First-principles data

Crystal & Symmetry & Case & Theory & Remark & Substitution energy [eV] \\
\hline
ordered Si0.5Ge2.5N4 & Pm, monoclinic & B incorporated on the Ge sublattice (BGe) (site 3 of 5), 1/10 substitution & DFT (PBE) & doubtful: it includes the strain energy of another functional's geometry & 0.2 \\
hexagonal WC & - & Se incorporated on the C sublattice (SeC), -3% (0001) epitaxial strain, dopant fraction 1/18 & DFT (PBE) & - & 4.8 \\
BaAl4 & I4/mmm, tetragonal & Si incorporated on the Al sublattice (SiAl) (5-fold site), +1.5% (001) epitaxial strain, dopant fraction 1/20 & PET-OMat-S (machine-learned potential) & - & 0.0 \\
GeSe & - & Te incorporated on the Se sublattice (TeSe) in a sheet, 1/18 substitution & DFT-LDA & doubtful: it includes the strain energy of another functional's geometry & 0.4 \\
Ga5AlN4As2 & P3m1 & O substituting for N (site 2 of 4), 1 in 12 & BLYP+D3 & doubtful: it includes the strain energy of another functional's geometry & -1.2 \\
YGe2SbTe5 & P3m1, trigonal & Pb incorporated on the Sb sublattice (PbSb), 1/4 substitution & DFT-LDA & doubtful: it includes the strain energy of another functional's geometry & -0.1 \\
HfN & P63/mmc & S substituting for N, under -3% of biaxial strain in the (0001) plane, 1 in 18 & rev-vdW-DF2 & doubtful: it includes the strain energy of another functional's geometry & 3.5 \\
SnSi2O6 & C2, monoclinic & Ga incorporated on the Sn sublattice (GaSn), 1/4 substitution & PBEsol+D3(BJ) & doubtful: it includes the strain energy of another functional's geometry & 0.9 \\